According to r2SCAN+rVV10, a film of kagome CoSn (10-10) on SiO2 (100) [P43212] has a closest atomic contact across the interface of 1.79 angstrom and an interface dipole potential of -3.54 eV.

At the r2SCAN with HSE06 band edges level, the GaN (000-1)–NiAs interface (remark: this method failed its lab check) shows a Schottky barrier Φ_n of 1.68 eV and a Schottky barrier Φ_p of 1.47 eV.

At the r2SCAN+rVV10 level, a film of C15 YRh2 (100) on tetragonal ZrO2 (001) shows a closest atomic contact across the interface of 2.19 angstrom and an interface dipole potential of -0.09 eV.

According to r2SCAN with hybrid band edges, a-B0.8Ti0.2O1.37N0.15 deposited on Si (remark: a learned potential made the glass; this method failed its lab check) has a conduction band offset (insulator relative to the semiconductor) of 1.487 eV and a valence band offset (barrier for holes) of 4.179 eV.

At the r²SCAN level, amorphous Ta0.6Ge0.4O2.3 on Ge7Sn (remark: a learned potential made the glass; this method failed its lab check) shows a density of the insulating layer of 5.587 g/cm^3 and an insulator ε_∞ of 3.335.

At the r2SCAN+rVV10 level, I4/mmm CaO2(001) on Pnma Ca2SiO4(100) shows a work of separation of 0.77 J/m^2, a closest atomic contact across the interface of 2.23 angstrom and an interface dipole potential of 1.52 eV.

According to dielectric-dependent PBE0, a-Nd2O3 deposited on 4H-SiC (remark: a learned potential made the glass; 4f levels left out) has a calculated electronic band gap of the insulating layer of 4.953 eV.

At the r2SCAN+rVV10 level, a film of trigonal La2O3 (0001) on α-Al (100) (remark: an idealized interface; this method failed its lab check) shows a relaxed-ion inverse interface capacitance of 0.1 m²/F and a relaxed-ion EOT penalty of 0.0 angstrom.